First-principles data

HSE06 gives the (010) surface of MgCdZnTe3 (space group Imm2) (8.9 Å film) a mean distance to the nearest neighbour of 2.698 Å, a distance between the film's outermost nuclei of 7.298 Å and a shortest distance between two atoms of 2.611 Å. r²SCAN+rVV10 gives a sheet of RhMnSe4 (space group P2/m) (2 layers) a mean distance to the nearest neighbour of 2.461 Å, a height between the outermost atoms of 8.291 Å and a mean spacing of the layers of 5.460 Å. HSE06 predicts that the (110) CsYHgSe3 surface (space group Cmcm) (4.1 Å thick film) has a mean distance to the nearest neighbour of 2.748 Å, a distance between the film's outermost nuclei of 3.191 Å and a shortest distance between two atoms of 2.466 Å. r²SCAN+D3(BJ) predicts that a sheet of TaWS4 (space group Pmmn) (2 layers) has a mean distance to the nearest neighbour of 2.420 Å, a height between the outermost atoms of 9.248 Å and a mean spacing of the layers of 6.125 Å. PBEsol predicts that the (100) surface of ZrHgS2 (space group C2/c) (6.2 Å film) has a mean distance to the nearest neighbour of 2.609 Å, a distance between the film's outermost nuclei of 5.600 Å and a shortest distance between two atoms of 2.426 Å. HSE06 predicts that the (100) surface of CsAgCl2 (space group P4/nmm) (5.0 Å film) has a mean distance to the nearest neighbour of 2.772 Å, a distance between the film's outermost nuclei of 2.807 Å and a shortest distance between two atoms of 2.525 Å. r2SCAN gives the (100) Ba2IrO4 surface (space group I4/mmm) (6.0 Å thick film) a mean distance to the nearest neighbour of 2.225 Å, a distance between the film's outermost nuclei of 4.195 Å and a shortest distance between two atoms of 1.972 Å. r²SCAN+rVV10 predicts that a sheet of PbO (space group P63mc) (2 layers) has a mean distance to the nearest neighbour of 2.239 Å, a height between the outermost atoms of 8.992 Å and a mean spacing of the layers of 6.136 Å. r2SCAN gives the (0001) Zn2Al3 surface (space group P-3m1) (11.5 Å thick film) a mean distance to the nearest neighbour of 2.748 Å, a distance between the film's outermost nuclei of 8.920 Å and a shortest distance between two atoms of 2.730 Å. r2SCAN gives the (010) Ta5Rh surface (space group Cmmm) (20.3 Å thick film) a mean distance to the nearest neighbour of 2.756 Å, a distance between the film's outermost nuclei of 18.14 Å and a shortest distance between two atoms of 2.668 Å. r2SCAN predicts that the (100) TiIr2 surface (space group Cmmm) (7.7 Å thick film) has a mean distance to the nearest neighbour of 2.626 Å, a distance between the film's outermost nuclei of 5.772 Å and a shortest distance between two atoms of 2.594 Å. PBEsol gives the (010) surface of Na2UO3 (space group C2/m) (5.1 Å film) a mean distance to the nearest neighbour of 2.151 Å, a distance between the film's outermost nuclei of 3.374 Å and a shortest distance between two atoms of 1.918 Å. r²SCAN+rVV10 gives a sheet of CdCl2-type CoCl2 (layer count 2) a mean distance to the nearest neighbour of 2.427 Å, a height between the outermost atoms of 8.412 Å and a mean spacing of the layers of 5.752 Å. r2SCAN gives the (11-20) Ba5Sr2Au2 surface (space group P-3m1) (8.9 Å thick film) a mean distance to the nearest neighbour of 3.676 Å, a distance between the film's outermost nuclei of 7.053 Å and a shortest distance between two atoms of 3.189 Å. PBEsol gives the (10-10) CrRh2 surface (space group P6_3/mmc) (4.6 Å thick film) (remark: doubtful) a mean distance to the nearest neighbour of 2.440 Å, a distance between the film's outermost nuclei of 3.278 Å and a shortest distance between two atoms of 2.395 Å. r2SCAN predicts that the (110) surface of ZrWO4 (space group I41/amd) (7.0 Å film) has a mean distance to the nearest neighbour of 2.022 Å, a distance between the film's outermost nuclei of 6.090 Å and a shortest distance between two atoms of 1.970 Å. HSE06 predicts that the (100) surface of GaAl4As4Sb (space group I-4m2) (6.1 Å film) has a mean distance to the nearest neighbour of 2.470 Å, a distance between the film's outermost nuclei of 4.863 Å and a shortest distance between two atoms of 2.438 Å. r2SCAN predicts that the (10-10) FeB4 surface (space group P6_3/mmc) (4.9 Å thick film) has a mean distance to the nearest neighbour of 1.786 Å, a distance between the film's outermost nuclei of 3.563 Å and a shortest distance between two atoms of 1.692 Å. r2SCAN gives the (0001) PtAu2 surface (space group P-3m1) (14.1 Å thick film) a mean distance to the nearest neighbour of 2.851 Å, a distance between the film's outermost nuclei of 11.85 Å and a shortest distance between two atoms of 2.851 Å. r2SCAN gives the (010) HfZrN2 surface (space group C2/m) (6.3 Å thick film) a mean distance to the nearest neighbour of 2.129 Å, a distance between the film's outermost nuclei of 4.674 Å and a shortest distance between two atoms of 2.056 Å. PBEsol gives the (101) Hf5Fe4Pd surface (space group P4/mmm) (9.1 Å thick film) a mean distance to the nearest neighbour of 2.565 Å, a distance between the film's outermost nuclei of 8.095 Å and a shortest distance between two atoms of 2.444 Å. r2SCAN predicts that the (10-10) Sc2Ni3Zn surface (space group P6_3/mmc) (4.3 Å thick film) has a mean distance to the nearest neighbour of 2.435 Å, a distance between the film's outermost nuclei of 3.127 Å and a shortest distance between two atoms of 2.288 Å. r2SCAN predicts that the (100) Ag2In3Sn2 surface (space group C2/m) (8.3 Å thick film) has a mean distance to the nearest neighbour of 2.964 Å, a distance between the film's outermost nuclei of 8.139 Å and a shortest distance between two atoms of 2.790 Å. r2SCAN gives the (10-10) surface of Sr3RhIn3Sn2 (space group P-62m) (20.0 Å film) a mean distance to the nearest neighbour of 3.017 Å, a distance between the film's outermost nuclei of 18.72 Å and a shortest distance between two atoms of 2.937 Å.